Computed values

Compound, Case, Method, Remark, Result
bond-switching model of amorphous SiO2 at normal density, "one CO molecule, at one cell's bottleneck, in a ring of 8 Si and 8 O atoms, centred 2.01 Å from the nearest atom of the undisturbed glass, closest contact C to O 2.48 Å, at the transition state", r2SCAN+rVV10, the glass is a bond-switching model, Bader charge of the molecule -0.02 e; bond length in the molecule 1.140 Å; largest displacement of an atom of the glass 0.51 Å; strain energy of the glass 0.48 eV
hydrogenated amorphous silicon carbide (SiC:H) with 42% H (modelled as Si40C44H60), "one CO molecule, at one cell's lowest site, centred 2.84 Å from the nearest atom of the undisturbed glass, closest contact O to H 2.60 Å, at rest", r2SCAN+rVV10, "the glass is a bond-switching model; for the intact gas, which may also react with the glass", Bader charge of the molecule -0.02 e; bond length in the molecule 1.138 Å; largest displacement of an atom of the glass 0.05 Å; strain energy of the glass 0.00 eV
hydrogenated amorphous carbon with 36 atomic percent hydrogen (simulated as C96H54), "one HF molecule, at one cell's bottleneck, in a ring of 21 C atoms, centred 1.37 Å from the nearest atom of the undisturbed glass, closest contact H to H 1.56 Å, at the transition state", r2SCAN+rVV10, the glass is a bond-switching model, Bader charge of the molecule -0.07 e; bond length in the molecule 0.956 Å; largest displacement of an atom of the glass 0.85 Å; strain energy of the glass 0.43 eV
Si44N62H26 model of a-SiN:H with 20% hydrogen content, "one NH3 molecule, at one cell's lowest site, centred 0.93 Å from the nearest atom of the undisturbed glass, closest contact N to H 1.89 Å, at rest", r2SCAN+rVV10, "the glass is a bond-switching model; for the intact gas, which may also react with the glass; counted from a lower form of the glass", Bader charge of the molecule 0.01 e; longest bond length in the molecule 1.024 Å; largest displacement of an atom of the glass 3.87 Å; strain energy of the glass 0.12 eV
Si4O5N2 with an amorphous structure, "one CH4 molecule, at one cell's bottleneck, in a ring of 6 Si, 3 N and 3 O atoms, centred 1.97 Å from the nearest atom of the undisturbed glass, closest contact H to O 1.89 Å, at the transition state", r2SCAN+rVV10, a learned potential made the glass, Bader charge of the molecule -0.02 e; longest bond length in the molecule 1.093 Å; largest displacement of an atom of the glass 0.73 Å; strain energy of the glass 0.87 eV
Al2O3 with an amorphous structure, "one H2 molecule, at one cell's lowest site, centred 2.56 Å from the nearest atom of the undisturbed glass, closest contact H to O 2.28 Å, at rest", r2SCAN+rVV10, a learned potential made the glass, Bader charge of the molecule -0.02 e; bond length in the molecule 0.747 Å; largest displacement of an atom of the glass 0.07 Å; strain energy of the glass 0.02 eV
a-Si:H with 10 at.% H (H12Si108 model), "one HF molecule, at one cell's lowest site, centred 2.64 Å from the nearest atom of the undisturbed glass, closest contact H to Si 2.40 Å, at rest", r2SCAN+rVV10, "a learned potential made the glass; for the intact gas, which may also react with the glass", Bader charge of the molecule -0.11 e; bond length in the molecule 0.956 Å; largest displacement of an atom of the glass 0.46 Å; strain energy of the glass 0.04 eV
"amorphous SiOC (9 at.% C, no H, modeled as Si42C10O64)", "one CO molecule, at one cell's bottleneck, in a ring of 12 Si, 1 C and 11 O atoms, centred 2.84 Å from the nearest atom of the undisturbed glass, closest contact C to O 2.85 Å, at the transition state", r2SCAN+rVV10, "the glass is a bond-switching model; for the intact gas, which may also react with the glass", Bader charge of the molecule 0.00 e; bond length in the molecule 1.137 Å; largest displacement of an atom of the glass 0.04 Å; strain energy of the glass 0.00 eV